Calculations on a Ga-on-Si substitution (Ga_Si) in 3C-carborundum (#216) (3C polytype, charge 0, spin 1/2, about C3v symmetry, nucleus: Si with 4 C at 1.87 to 1.89 Å, 4.9 Å from the atom with the most spin, mean of 3 alike) with hybrid DFT (HSE06) yield a spin-up minus spin-down electron count in the atom's Voronoi cell of 0.007 electrons, a net p-electron spin within the atom's projector augmented-wave sphere of 0.005 electrons and a N_d↑ − N_d↓ in the atom's PAW sphere of 0.003 electrons.
Calculations on a Be-on-Hf substitution (Be_Hf) in monoclinic hafnium dioxide (#14) (charge -1, spin 1/2, about C1 symmetry, nucleus: Hf with 7 O at 2.02 to 2.25 Å, 4.23 Å from the atom with the most spin) with hybrid DFT (HSE06) (remark: this charge is never the stable one) yield a spin-up minus spin-down electron count in the atom's Voronoi cell of 0.009 electrons, a l = 0 projected spin population in the atom's PAW sphere of 0.001 electrons, a net p-electron spin within the atom's projector augmented-wave sphere of 0.003 electrons and a N_d↑ − N_d↓ in the atom's PAW sphere of 0.005 electrons.
With hybrid DFT (HSE06), we obtain for Au on Si's site next to Sb on Si's site in diamond cubic Si (Fd-3m) (charge +1, spin 1/2, about Cs symmetry, nucleus: Si with 3 Si at 2.32 to 2.35 Å and 1 Au at 2.42 Å, with the most spin) (remark: the ground state is unsure) a spin-up minus spin-down electron count in the atom's Voronoi cell of 0.263 electrons, a l = 0 projected spin population in the atom's PAW sphere of 0.011 electrons, a net p-electron spin within the atom's projector augmented-wave sphere of 0.105 electrons and a N_d↑ − N_d↓ in the atom's PAW sphere of 0.001 electrons.
With hybrid DFT (HSE06), we obtain for Re on Si's site in α-quartz SiO2 (P3221) (charge 0, spin 1/2, about C2 symmetry, nucleus: Si with 4 O at 1.60 to 1.63 Å, 3.13 Å from the atom with the most spin, mean of 2 alike) a spin-up minus spin-down electron count in the atom's Voronoi cell of 0.004 electrons, a net p-electron spin within the atom's projector augmented-wave sphere of 0.001 electrons and a N_d↑ − N_d↓ in the atom's PAW sphere of 0.002 electrons.
Calculations on a S–vacancy defect pair (S_P–v_P) in cubic indium(III) phosphide (#216) (charge +1, spin 1/2, about C1 symmetry, nucleus: P with 4 In at 2.55 to 2.57 Å, 2.57 Å from the atom with the most spin) with r2SCAN on HSE06 geometries (remark: this charge is never the stable one) yield a spin-up minus spin-down electron count in the atom's Voronoi cell of 0.061 electrons.
With PBEsol on HSE06 geometries, we obtain for a Mn-on-Si substitution (Mn_Si) in sinoite (disilicon dinitride oxide) (charge -2, spin 5/2, about C1 symmetry, nucleus: Si with 3 N at 1.64 to 1.75 Å and 1 O at 1.65 Å, 3.01 Å from the atom with the most spin, mean of 2 alike) a spin-up minus spin-down electron count in the atom's Voronoi cell of 0.018 electrons.
With hybrid DFT (HSE06), we obtain for a Nb–vacancy defect pair (Nb_Zr–v_O) in monoclinic zirconium oxide (charge +2, spin 1/2, on the O site with 3 Zr at a mean 2.09 Å, about C1 symmetry, nucleus: Nb with 6 O at 1.93 to 2.24 Å, part of the defect and with the most spin) a spin-up minus spin-down electron count in the atom's Voronoi cell of 0.695 electrons, a l = 0 projected spin population in the atom's PAW sphere of 0.011 electrons, a net p-electron spin within the atom's projector augmented-wave sphere of 0.010 electrons and a N_d↑ − N_d↓ in the atom's PAW sphere of 0.587 electrons.
With PBEsol on HSE06 geometries, we obtain for an Al–Cu defect pair (Al_Zn–Cu_Zn) in wurtzite zinc(II) oxide (#186) (charge +1, spin 1/2, about Cs symmetry, nucleus: Cu with 4 O at 1.92 to 2.18 Å, part of the defect and with the most spin) a spin-up minus spin-down electron count in the atom's Voronoi cell of 0.580 electrons.
Calculations on Al on Zr's site next to W on Hf's site in HfZrO4 (Pc) (polar orthorhombic phase, Hf and Zr in alternate (001) planes, charge +2, spin 1/2, about C1 symmetry, nucleus: W with 7 O at 1.83 to 2.20 Å, part of the defect, 3.27 Å from the atom with the most spin) with PBEsol on HSE06 geometries yield a spin-up minus spin-down electron count in the atom's Voronoi cell of -0.001 electrons.
With DD-PBE0 on HSE06 geometries, we obtain for Be on Al's site next to Ti on Al's site in wurtzite AlN (P63mc) (charge -1, spin 1/2, about Cs symmetry, nucleus: Al with 4 N at 1.87 to 1.92 Å, 3.26 Å from the atom with the most spin, mean of 2 alike) a spin-up minus spin-down electron count in the atom's Voronoi cell of 0.005 electrons.
With r2SCAN on HSE06 geometries, we obtain for a Tc substitutional on Ga in wurtzite GaN (charge +2, spin 1, about C3v symmetry, nucleus: Tc with 4 N at 1.90 to 1.92 Å, part of the defect and with the most spin) a spin-up minus spin-down electron count in the atom's Voronoi cell of 1.389 electrons.
With hybrid DFT (HSE06), we obtain for a Nb–Zn defect pair (Nb_Sn–Zn_Sn) in rutile stannic oxide (#136) (charge 0, spin 1/2, about Cs symmetry, nucleus: Nb with 6 O at 1.84 to 2.10 Å, part of the defect, 4.91 Å from the atom with the most spin) a spin-up minus spin-down electron count in the atom's Voronoi cell of 0.000 electrons.
With r2SCAN on HSE06 geometries, we obtain for a Cd–vacancy defect pair (Cd_Ga–v_P) in zinc blende gallium(III) phosphide (#216) (charge +1, spin 1/2, about Cs symmetry, nucleus: Cd with 3 P at 2.49 Å, part of the defect, 3.96 Å from the atom with the most spin) (remark: this charge is never the stable one) a spin-up minus spin-down electron count in the atom's Voronoi cell of 0.120 electrons.
Calculations on interstitial Co in zinc-blende SiGe (F-43m) (an ordered alloy, charge 0, spin 3/2, about Td symmetry, nucleus: Si with 4 Ge at 2.40 Å, 7.21 Å from the atom with the most spin, mean of 4 alike) with DD-PBE0 on HSE06 geometries yield a spin-up minus spin-down electron count in the atom's Voronoi cell of 0.003 electrons.
Calculations on a vacancy–F defect pair (v_Ge–F_i) in alpha-germanium (at the measured lattice, charge -1, spin 1, about Cs symmetry, nucleus: Ge with 3 Ge at 2.47 to 2.53 Å, 3.36 Å from the atom with the most spin) with DD-PBE0 on HSE06 geometries (remark: the ground state is unsure; probably depends on the cell's size) yield a spin-up minus spin-down electron count in the atom's Voronoi cell of 0.155 electrons.
With PBEsol on HSE06 geometries, we obtain for an Os-on-Ti substitution (Os_Ti) in rutile titania (#136) (charge -1, spin 1/2, about C2h symmetry, nucleus: Ti with 6 O at 1.87 to 2.05 Å, 2.84 Å from the atom with the most spin, mean of 2 alike) a spin-up minus spin-down electron count in the atom's Voronoi cell of -0.004 electrons.